First-principles data

| Compound | Space group | System | Theory | Remark | Result |
|---|---|---|---|---|---|
| porous organosilicate glass (SiCOH) with two methyl groups to three Si (modelled as Si27C18O45H54) | - | reaction Si-O + HF → Si-F + H-O of one molecule with one Si-O bond, at one 1.62 Å bond picked as typical, with the attacked Si bonded to 3 O and 1 C, and the leaving O to 2 Si at an angle of 139° to the bond | r2SCAN+rVV10 | this method missed its lab check on reaction energies; the glass is a bond-switching model | ΔE_r with respect to the isolated gas molecule and the empty glass host (exothermic if < 0) -0.35 eV |
| zinc-blende InP | F-43m | interstitial hydrogen atom, charge -1, no free-carrier scattering, 1e20 defects/cm³ | HSE06 (partly with r2SCAN force constants) + T-matrix and Boltzmann transport | the same calculation in r2SCAN missed its lab check on dopants that give free carriers; the defect's scattering is probably a little low; rough, as an atom is too loosely held to be harmonic; rough, as it relaxed to another structure than r2SCAN's; that move may be an artifact of one k-point | LTC at room temperature with the defect modelled as massless and altering only the interatomic force constants 20.8 W/(m·K) |
| 1L WS2 covered by amorphous HfO2 | - | Hf atom (bonded to 8 O at 2.06 to 2.30 Å; 5.7 Å into the amorphous HfO2 from the interface) in a stack | PBEsol ΔSCF on HSE06+D3(BJ) geometries | atoms' shifts narrowly missed their lab check; one small model of the interface; the frozen core made Hf's shifts 21% too large in test molecules | Hf 4f BE shift (reference: mean peak position inside the amorphous HfO2 film) 0.05 eV; initial-state Hf 4f core-level shift with respect to the average line position inside the a-HfO2 0.07 eV; final-state contribution to the Hf 4f core-level shift relative to the mean line inside the amorphous HfO2 -0.02 eV |
| additional B adatom on Mo(321) already carrying 23.4 B atoms/nm² | - | 1.11 nm² cell | optB88-vdW//rev-vdW-DF2 | the same calculation in rev-vdW-DF2 missed its lab check on clean surfaces; the layer has a lower arrangement that the search missed | E_f (vs. BH3(g), H2(g)) -0.76 eV; ΔE_ads relative to the clean surface (positive = weaker adsorption) 0.42 eV |